First-principles data

- Pt2SiO4 (Fd-3m): PET-OMat-S (machine-learned potential) volume per atom 12 Å3/atom
- AlGaO$_{3}$ (R$\bar{3}$): DFT (PBEsol) K$_{0}$ 230 GPa